crystal	system	functional	remark	reaction Gibbs energy Δ_rG at 25 °C [kJ mol⁻¹]
process Cl2 + Si(OH)(SiH3)3 → SiCl(OH)(SiH3)2 + SiH3Cl in the aqueous phase	in pure water, 1 M undissociated molecules, continuum solvation only	ωB97M-V/C-PCM//B3LYP-D4	checked against only a few measurements	-375.5